First-principles data

1. O₆SnV₂ (space group P3̄1m): DFT-r2SCAN plasmonic figure of merit −ε′/ε″ at 633 nm 0.00, reflectance (633 nm) 13 %, ⟨ε2^inter⟩ (λ = 800–2500 nm) 11.1, average C_abs/V of a small sphere in water (λ = 700–1350 nm) 12.4 μm² per μm³, average C_abs/V of a small sphere in water (λ = 400–700 nm) 3.0 μm² per μm³